Simulation summary

Within r²SCAN, Nb₅O₉ (P1̄) is found to have an elastic stiffness C45 of 2.4 GPa, an elastic stiffness C46 of 17.4 GPa and an elastic stiffness C56 of 25.8 GPa.